When Sc on Al's site next to Zr on Al's site in wurtzite AlN (P63mc) (charge 0, spin 1/2, about C1 symmetry, nucleus: N with 2 Al at 1.83 to 1.84 Å, 1 Zr at 2.04 Å and 1 Sc at 2.06 Å, 2.04 Å from the atom with the most spin) is calculated with PBEsol on HSE06 geometries, the isotropic hyperfine parameter A_iso of ¹⁴N is -1.08 MHz, the axial part b of the ¹⁴N hyperfine interaction (A∥ = a_iso + 2b) is 1.71 MHz, the quadrupolar coupling constant CQ for nitrogen-14 is 0.84 MHz and the Voronoi atomic spin population ρ is 0.053 electrons. When the vacancy–hydrogen complex (V_B–H_i) in BN (F-43m) (charge +1, spin 3/2, about C3v symmetry, nucleus: N with 4 B at 1.57 Å, 2.41 Å from the atom with the most spin, mean of 3 alike) is calculated with r²SCAN on HSE06 geometries (remark: a state with opposed spins is lower; not HSE06's ground state; in a test radical the isotropic part was over 25% off the all-electron value), the isotropic hyperfine parameter A_iso of ¹⁴N is 2.97 MHz and the axial part b of the ¹⁴N hyperfine interaction (A∥ = a_iso + 2b) is 1.31 MHz. We ran PBEsol on HSE06 geometries on Sc on Si's site in Si2N2O (Cmc21) (charge +1, spin 1, about C1 symmetry, nucleus: N with 2 Si at 1.73 Å and 1 Sc at 2.08 Å, 3.0 Å from the atom with the most spin) and found that its isotropic hyperfine parameter A_iso of ¹⁴N is 4.68 MHz, its axial part b of the ¹⁴N hyperfine interaction (A∥ = a_iso + 2b) is 10.2 MHz, its quadrupolar coupling constant CQ for nitrogen-14 is 2.85 MHz and its Voronoi atomic spin population ρ is 0.450 electrons.